{"compound": "orthorhombic Nb₃TaN₄", "space_group": "Imm2, orthorhombic", "system": "(100) slab, d_slab = 4.4 Å", "method": "DFT-PBEsol", "average nearest-neighbor distance [Å]": 2.025, "distance between the top and bottom atomic planes of the slab [Å]": 2.930, "shortest interatomic distance d_min [Å]": 1.980}
{"compound": "tetragonal Al₂Cu₂AgNi", "space_group": "P4mm, tetragonal", "system": "(110) slab, d_slab = 6.4 Å", "method": "DFT-PBE", "average nearest-neighbor distance [Å]": 2.519, "distance between the top and bottom atomic planes of the slab [Å]": 4.530, "shortest interatomic distance d_min [Å]": 2.376}
{"compound": "β-cobalt", "system": "(111) slab, d_slab = 14.0 Å", "method": "DFT-PBEsol", "average nearest-neighbor distance [Å]": 2.430, "distance between the top and bottom atomic planes of the slab [Å]": 11.98, "shortest interatomic distance d_min [Å]": 2.412}
{"compound": "trigonal Bi₂GaIn", "space_group": "P3m1, trigonal", "system": "(112̄0) slab, d_slab = 6.9 Å", "method": "DFT-PBEsol", "average nearest-neighbor distance [Å]": 2.779, "distance between the top and bottom atomic planes of the slab [Å]": 5.265, "shortest interatomic distance d_min [Å]": 2.721}
{"compound": "orthorhombic MoWTe₄", "space_group": "Pmn2₁, orthorhombic", "system": "2D form, 4L", "method": "PBE+D3(BJ)", "average nearest-neighbor distance [Å]": 2.741, "thickness between the outermost atoms [Å]": 24.52, "average interlayer spacing [Å]": 6.790}
{"compound": "rhombohedral TaTiC₂", "space_group": "R3̄m, rhombohedral", "system": "(112̄0) slab, d_slab = 7.7 Å", "method": "DFT-PBEsol", "average nearest-neighbor distance [Å]": 2.114, "distance between the top and bottom atomic planes of the slab [Å]": 6.177, "shortest interatomic distance d_min [Å]": 2.039}
{"compound": "rhombohedral AlInSb₂", "space_group": "R3m, rhombohedral", "system": "(112̄0) slab, d_slab = 9.1 Å", "method": "DFT-PBE", "average nearest-neighbor distance [Å]": 2.732, "distance between the top and bottom atomic planes of the slab [Å]": 7.737, "shortest interatomic distance d_min [Å]": 2.682}
{"compound": "D022 VAl3", "space_group": "I4/mmm", "system": "(100) surface, 5.7 Å film", "method": "DFT-PBE", "average nearest-neighbor distance [Å]": 2.663, "distance between the top and bottom atomic planes of the slab [Å]": 3.907, "shortest interatomic distance d_min [Å]": 2.597}
{"compound": "indium phosphide", "system": "(110)-oriented film, thickness ~10 Å, B replacing the outermost In atoms", "method": "DFT-PBE", "average nearest-neighbor distance [Å]": 2.382, "thickness between the outermost atoms [Å]": 7.186, "shortest interatomic distance between a substituted site and the remainder of the film [Å]": 2.023}
{"compound": "NiPd", "space_group": "R-3m", "system": "(11-20) surface, 5.4 Å film", "method": "DFT-PBE", "average nearest-neighbor distance [Å]": 2.496, "distance between the top and bottom atomic planes of the slab [Å]": 4.137, "shortest interatomic distance d_min [Å]": 2.442}
{"compound": "orthorhombic AlGaN₂", "space_group": "Pmn2₁, orthorhombic", "system": "(100) slab, d_slab = 4.8 Å", "method": "DFT-PBE", "average nearest-neighbor distance [Å]": 1.851, "distance between the top and bottom atomic planes of the slab [Å]": 3.264, "shortest interatomic distance d_min [Å]": 1.803}
{"compound": "epsilon-Cu3Sn", "space_group": "Pmmn", "system": "(100) surface, 4.3 Å film", "method": "DFT-PBEsol", "average nearest-neighbor distance [Å]": 2.584, "distance between the top and bottom atomic planes of the slab [Å]": 2.637, "shortest interatomic distance d_min [Å]": 2.520}